Calculated properties

Compound; Space group; Case; Functional; Remark; Result
Al(CH3)Cl2 adsorbed on Rh(211); -; -; detailed balance with unit sticking on optB88-vdW//rev-vdW-DF2; "the same calculation in rev-vdW-DF2 missed its lab check on binding energies; some starts fell apart, so it may be short-lived"; "log10 k_des(200 °C) in s⁻¹ -10.2; log10 k_des(300 °C) in s⁻¹ -5.4; log10 k_des(400 °C) in s⁻¹ -2.0"
hexagonal La2O3; P-3m1; interstitial Co atom, lowest-energy structure on the migration pathway; DFT-r2SCAN; "a rival form or path lies close; the supercell may bias an open shell's anisotropy; not checked against measurements"; "lowest principal value of the force dipole tensor at defect charge q = 0 (positive when it dilates the crystal) 13.2 eV; median of the three elastic dipole tensor eigenvalues for the defect with charge 0 (positive when the crystal tends to expand) 15.7 eV; maximum eigenvalue of the elastic dipole tensor P_ij for q = 0 (positive = expansive) 20.3 eV"
gaseous SiCpCl2; -; name: dichloro(cyclopentadienyl)silicon; ωB97X-D3(BJ); -; E_ZPE 2.393 eV
amorphous InGaZnO4 quenched at 3 K/ps; -; "O atom (bonded to 1 In, 1 Ga and 2 Zn; 2.78 Å from the defect) at an O vacancy (charge +2; the missing O was bonded to 2 Ga and 1 Zn; nearest metals Ga at 1.9 Å, Ga at 2.0 Å, Zn at 2.7 Å, Zn at 2.8 Å and Zn at 3.2 Å)"; DFT-r2SCAN; "not checked against measurements; a learned potential made the glass; without the cell's charged background, about 0.2 eV higher per unit of positive charge; with the core hole its sign may differ"; "initial-state O 1s core-level binding energy shift relative to the O average in the defect-free film 0.33 eV; initial-state contribution to the O 1s binding energy shift, referenced to the same atom with no defect present 0.13 eV"
an extra Mo atom in amorphous W2C; -; relaxed from the largest voids, mean over sites; DFT-r2SCAN; a learned potential made the glass; "atoms-in-molecules (AIM) charge on Mo in its relaxed site 0.71 e; Bader volume of Mo at rest 13.5 Å^3; magnetic moment of Mo at rest (not at a saddle point) 0.0 Bohr magnetons; distance from Mo to its nearest neighbor at rest 2.08 Å"
O replacing N in the TiN(111)/m-HfO2(001)/TiN(111) MIM stack; -; interface 1, 0.8 Å from the electrode's outermost plane, site with 6 Ti neighbours, 6.3×10¹³ per cm²; DFT-PBEsol; "one site in one model; the defect moves or rebonds away from this site"; QTAIM atomic charge of O -1.33 e
decomposition of adsorbed Mo(CH2CHCH2)(CO) to adsorbed Mo(CO) and adsorbed CH2CHCH2 on the Mo(110) surface; -; -; rev-vdW-DF2; this method missed its lab check; energy barrier for the surface reaction from the adsorbed initial state 0.62 eV
gas-phase ion-pair process e⁻ + WO(OH)2 → WO(OH)⁺ + OH⁻ + e⁻; -; -; CCSD(T)//ωB97X-D3(BJ); not checked against measurements; reaction threshold energy from thermochemistry at 0 K 11.63 eV
CH2-bridged OSG (SiCOH) with CH2 at 25% of the bridging sites (modeled as Si32C16O48H32); -; reaction Si-C + H2O → Si-OH + H-C of one molecule with one Si-C bond, TS structure, single representative site, starting from Si-C length 1.87 Å, attacked Si coordination 2 O + 2 C, leaving C coordination 2 H + 2 Si, angles at C of 108, 108 and 120 deg to the bond; r2SCAN+rVV10; the glass is a bond-switching model; "q_Bader(attacked Si) 3.05 e; leaving C Bader charge -1.30 e; atoms-in-molecules (AIM) net charge of the molecule's oxygen -1.33 e; atoms-in-molecules (AIM) net charge of the transferred hydrogen 0.43 e"
solid Ir(C5H6ClO2)3 (C5H6ClO2 has SMILES CC(=O)C(Cl)=C(C)[O-]); -; molecular solid, C2/c, 2 f.u. per primitive cell, assumed isostructural with the iron analogue; rev-vdW-DF2; -; "mean bond length ⟨d(Ir–O)⟩ 2.016 Å; shortest intermolecular Cl···H distance 2.67 Å; minimum intermolecular H–H distance 2.20 Å; shortest intermolecular O···H distance 2.56 Å; shortest intermolecular Ir···C distance 4.13 Å"
tetragonal (P42/nmc) Hf0.5Zr0.5O2 with Pb on 9.38% of the cation sites and compensating vacancies on 4.69% of the O sites; -; stress-free, one quasi-random Zr15Hf14Pb3O61 cell; DFT (LDA); "not checked against measurements; the tetragonal cell is distorted, and is tetragonal only on average"; "smallest pseudocubic lattice constant 5.060 Å; middle pseudocubic lattice parameter 5.096 Å; longest edge of the pseudocubic cell 5.143 Å"
otherwise clean Si(001)-2×1, with its top layer of Ge; -; "reaction SiHCl* → SiH* + Cl* (decomposition of an adsorbed fragment; the group's Cl moves to a surface Ge atom that is three or more bonds from its site) bridging neighbouring atoms of two dimers in one row (Ge and Ge), 2.36 nm² cell"; HSE06-D3(BJ)//r2SCAN+rVV10; "not checked against measurements; a state with two lone dangling bonds may have a lower, spin-polarized form; the initial surface has a lower form"; reaction energy (negative = exothermic) 0.16 eV
reaction Ta(N(CH3)2)2(NH2)* → Ta(HN(CH3)2)(N(CH3)2)(NH)* on N-terminated ε-TaN(10-11); -; -; r2SCAN+rVV10//rev-vdW-DF2; the same calculation in rev-vdW-DF2 missed its lab check; energy barrier for the surface reaction from the adsorbed initial state 1.16 eV
clean monoclinic HfO2(001) surface; -; "etch step *HfCl2 + HCl(g) → *HfCl2-Cl + H (on 1 O) (HCl splitting its H-Cl bond; once the site has reacted with 2 HCl), cell area 1.06 nm²"; r2SCAN+rVV10; the surface is metastable, as it has a lower form; new Hf–Cl bond length in the product 2.50 Å
the reaction BH* → B* + H* on Ru(10-11); -; -; optB88-vdW//rev-vdW-DF2; the same calculation in rev-vdW-DF2 missed its lab check; energy barrier for the surface reaction from the adsorbed initial state 0.19 eV
gas-phase DEA channel Ge(SH)2 + e⁻ → Ge(SH)⁻ + SH; -; -; PBE0-D3(BJ)//ωB97X-D3(BJ); not checked against measurements; reaction threshold energy from thermochemistry at 0 K 2.26 eV
antipolar orthorhombic (Pbca) ZrO2 with Nb on 12.5% of the cation sites and charge-compensating vacancies on 3.12% of the cation sites; -; zero pressure, one Zr27Nb4O64 SQS; HSE06 on r2SCAN+rVV10 geometries; not checked against measurements; "HOMO energy relative to the polar Pca2_1 phase, anion-aligned -0.05 eV; ΔE_C relative to the polar Pca21 phase (aligned at the anions) -0.06 eV"
bare WC(0001), ending in W; -; etch step Cl2(g) → 2 Cl (each on 3 W) (Cl2 breaking its Cl-Cl bond), cell area 0.88 nm²; rev-vdW-DF2//r2SCAN+rVV10; not checked against measurements; reaction energy referenced to the separated reactants -5.78 eV
wurtzite GaN doped with 16.7% Lu on the cation sites; -; (0001) thin film under +1% biaxial strain, one quasirandom Ga40Lu8N48 supercell; DFT (LDA); not checked against measurements; "static dielectric constant perpendicular to c at fixed strain 10.52; ε_∥(0) for E ∥ c at fixed strain 12.28"
reaction cyclo[CH2CH2CHCHCH]* → CpH* + H* on Si-terminated MnP-type RhSi(011) (axes b < a < c); -; -; harmonic transition-state theory on r2SCAN+rVV10//rev-vdW-DF2; the same calculation in rev-vdW-DF2 missed its lab check on barriers; "log10(k_f/s⁻¹) at 200 °C 4.6; log10(k_f/s⁻¹) at 300 °C 6.2; log10(k_f/s⁻¹) at 400 °C 7.4; log10 of the backward rate constant in site⁻¹ s⁻¹ at 300 °C and unit coverages 4.8"
solid Cu2(C10H21N2)2 (C10H21N2 has SMILES CCC(C)N=C(C)[N-]C(C)CC); -; molecular solid with C2/c symmetry, 2-formula-unit primitive cell, idealized ordered version of a disordered crystal; PBE0-D4//rev-vdW-DF2; "the same calculation in rev-vdW-DF2 missed its lab check on differences between like compounds; melting and decomposition are ignored; this method overstates metal-organics' vapor pressures, on average over tenfold; the crystal's structure is less sure, from a coarse mesh; a very soft mode may overstate the entropy and pressure"; "base-10 logarithm of the vapor pressure in Pa at 25 °C -2.0; base-10 logarithm of the vapor pressure in Pa at 125 °C 3.0; base-10 logarithm of the vapor pressure in Pa at 175 °C 4.7; base-10 logarithm of the vapor pressure in Pa at 225 °C 6.0; T_sub at a vapor pressure of 1 Torr 376 K"
oxidative addition RhH(CO)3(g) + NH3(g) → RhH2(NH2)(CO)3(g); -; -; ωB97X-D3(BJ); -; "activation entropy ΔS‡ at 298 K and 1 bar for the singlet pathway from isolated reactants -139.4 J/(mol K); zero-point vibrational energy contribution to the enthalpy of activation from separated reactants along the singlet path -1.9 kJ mol⁻¹"
the reaction Ir(Cp)* + O* → Ir(cyclo[CCHCHCHCH])* + OH* on Ir(111); -; -; rev-vdW-DF2; this method missed its lab check; activation energy E_a (reference: reactants adsorbed separately) 1.89 eV
GaN(0001), with OH on three in four of the top Ga atoms and H2O on the rest, after replacing 5.7 OH per nm² by Br; -; reaction OH(surface) + HBr(g) → Br(surface) + H2O(g), 1.05 nm² cell; r2SCAN+rVV10; "not checked against measurements; a rebuilt layer, which a real surface needn't reach; the polar slab has an unscreened field; the starting surface has a lower form"; "mean ΔE_rxn from zero up to this coverage -0.53 eV; interval-averaged reaction energy (coverage from 2.9/nm² to the current coverage) -0.44 eV"
bixbyite In2O3; -; N-on-O substitution, defect charge +3, 2S = 2, N in a relaxed off-centre position, n_def = 1×10²⁰ cm⁻³, BTE-RTA at 300 K, phonon-carrier scattering not included; r2SCAN + T-matrix and Boltzmann transport; "this method missed its lab check on dopants that give free carriers; the defect's scattering is probably a little low; leaves out scattering by the defect's spin or reorientation; rough, as an atom is too loosely held to be harmonic"; "50% accumulation frequency of the lattice thermal conductivity 1.3 THz; phonon mean free path at 50% cumulative thermal conductivity 93 nm"
amorphous gallium zinc oxide with an atomic Ga:Zn ratio of 1:5; -; "Zn atom (bonded to 4 O; 2.27 Å from the defect) at an O vacancy (charge +2; the missing O was bonded to 4 Zn; nearest metals Zn at 2.1 Å, Zn at 2.3 Å, Zn at 2.3 Å, Zn at 2.4 Å and Zn at 2.9 Å)"; DFT-r2SCAN; "not checked against measurements; a learned potential made the glass; without the cell's charged background, about 0.2 eV higher per unit of positive charge; with the core hole its sign may differ"; "initial-state Zn 1s core-level binding energy shift relative to the Zn average in the defect-free film 0.81 eV; initial-state contribution to the Zn 1s binding energy shift, referenced to the same atom with no defect present 0.56 eV"
a-SiO2 surface at a coverage of 4.1 OH/nm²; -; "band of the antisymmetric Si-O stretch of O bonded to two Si (the higher in wavenumber of 2 such; one mode per cell) at the reacting site after the step O-H* + O-SiCl3* → (O)2SiCl2* + HCl (earlier: SiCl4 binds at O-H and loses Cl as HCl), simulation cell of 1.5 nm²"; r2SCAN+rVV10; "not checked against measurements; one small patch, and a learned potential made the glass; the product may have lower forms"; infrared intensity per cell for polarization perpendicular to the surface 290 km/mol
polar orthorhombic (Pca21) Hf0.5Zr0.5O2 with Sr on 3.12% of the cation sites and compensating vacancies on 1.56% of the O sites; -; (111) film at 0% biaxial strain, one quasi-random Zr16Hf15SrO63 cell, single domain, axis 1 the long one and 3 along the polarization as counted from fluorite; DFT-PBEsol; not checked against measurements; "elastic constant C11 361 GPa; elastic constant C22 364 GPa; elastic constant C33 361 GPa; elastic constant C23 122 GPa; elastic constant C13 114 GPa; elastic constant C12 143 GPa"
Cu(111) (clean surface); -; "reaction AcOH → OAc* + H* (by O-H scission; AcOH = acetic acid), supercell area of 0.88 nm²"; RPBE//r2SCAN+rVV10; not checked against measurements; E(adsorbed products) − E(separated reactants) 0.12 eV
Mo in place of one Ni atom 3.3 Å below the Ni/Si-terminated NiSi(010) surface; -; axes b < a < c; r2SCAN+rVV10 on rescaled rev-vdW-DF2 geometries; the same calculation in rev-vdW-DF2 missed its lab check on pure metals; "reaction energy for substituting Mo for Ni, consuming solid Mo and forming ferromagnetic solid Ni 1.65 eV; energy of segregation from the corresponding site 5.0 Å deep to this site (negative if favorable) -0.17 eV"
3C-CSi; -; B-on-C substitution; DFT-HSE06; -; "distance between B and its nearest neighbor Si in the +1 charge state 1.95 Å; magnitude of the B displacement from its lattice site for defect charge +1 0.06 Å; distance between B and its nearest neighbor Si in the 0 charge state 1.93 Å; magnitude of the B displacement from its lattice site for defect charge 0 0.06 Å"
gas-phase dissociative electron attachment e⁻ + SiF2(NMe2) → SiF(NMe2) + F⁻; -; -; CCSD(T)//ωB97X-D3(BJ); not checked against measurements; reaction threshold energy from thermochemistry at 0 K 1.11 eV